DFT results

With HSE06, we obtain for MoSi2-type Ti2Zn (space group I4/mmm) a D(E) averaged from about 0.4 eV below to about 0.4 eV above EF of 0.545 states/eV per atom. Calculations on Hf4C2TeSe (space group R3m) (1 + 1 superlattice) with r2SCAN+SOC yield a D(E) averaged from about 0.4 eV below to about 0.4 eV above EF of 0.162 states/eV per atom. With vdW-DF3-opt2, we obtain for TaNi (space group No. 51) a D(E) averaged from about 0.4 eV below to about 0.4 eV above EF of 0.979 states/eV per atom. With PBEsol, we obtain for TiNiGeSi (space group No. 6) a D(E) averaged from about 0.4 eV below to about 0.4 eV above EF of 0.574 states/eV per atom. Calculations on Ge2SnPbC2 (space group No. 44) (1 + 1 superlattice) with r2SCAN (remark: doubtful: the cells may differ in a second way, such as a distortion that only some of them made, so their differences needn't come from the stated change) yield a D(E) averaged from about 0.4 eV below to about 0.4 eV above EF of 0.248 states/eV per atom. Calculations on Zr3GaN (space group No. 63) with r2SCAN yield a D(E) averaged from about 0.4 eV below to about 0.4 eV above EF of 0.542 states/eV per atom. Calculations on Ti2Al3Pt3 (space group No. 166) (1 + 1 superlattice) with r2SCAN+SOC yield a D(E) averaged from about 0.4 eV below to about 0.4 eV above EF of 0.566 states/eV per atom. With r2SCAN, we obtain for LuScSe4 (space group No. 99) (1 + 1 superlattice) a D(E) averaged from about 0.4 eV below to about 0.4 eV above EF of 0.151 states/eV per atom. With PBEsol, we obtain for HfZrNi4Si4 (space group No. 65) (1 + 1 superlattice) a D(E) averaged from about 0.4 eV below to about 0.4 eV above EF of 0.581 states/eV per atom. With PBEsol, we obtain for Hf4Fe3Ir (space group No. 123) a D(E) averaged from about 0.4 eV below to about 0.4 eV above EF of 0.627 states/eV per atom, a degree of spin polarisation around EF of 32.32 %, a largest local magnetic moment (spin contribution) of 0.552 μ_B, a MAE (positive for easy axis) of -0.001 meV/atom, a MAE per unit volume (positive for easy-axis anisotropy) of -0.013 MJ/m³ and a local orbital moment on the most magnetic species of 0.013 μ_B. Calculations on Au3CuIn (space group No. 156) with LDA yield a D(E) averaged from about 0.4 eV below to about 0.4 eV above EF of 0.347 states/eV per atom. Calculations on Fe3Pd2Pt2Ni (space group No. 107) (1 + 1 superlattice) with HSE06 (remark: doubtful: the cells may be in different spin or electronic states, so their differences needn't come from the stated change) yield a D(E) averaged from about 0.4 eV below to about 0.4 eV above EF of 0.247 states/eV per atom, a degree of spin polarisation around EF of -14.14 % and a largest local magnetic moment (spin contribution) of 3.655 μ_B.